Simulation summary

- cubic MgRhTe in F-43m, #216: r²SCAN plasma frequency ω$_p$ 5.15 eV, Fermi-surface rms average of v$_F$ 6.47 ×10⁵ m/s, ρ·λ 12.2 ×10⁻¹⁶ Ω m²
- monoclinic Pd$_2$RhSn$_4$ in C2/m, #12: r²SCAN plasma frequency ω$_p$ 4.19 eV, Fermi-surface rms average of v$_F$ 6.41 ×10⁵ m/s, ρ·λ 18.8 ×10⁻¹⁶ Ω m², lowest Drude plasma frequency 3.41 eV, maximum Drude plasma frequency 4.83 eV, resistivity scaling figure of merit ρλ for the best axis 14.6 ×10⁻¹⁶ Ω m²
- ferberite (FeO$_4$W) in P2/c, #13: r2SCAN+U absolute local spin moment on Fe including SOC 3.45 Bohr magnetons
- hexagonal CsSe$_3$Ta in P6$_3$mc, #186: r2SCAN+rVV10 ΔH$_f$ -1.17 eV per atom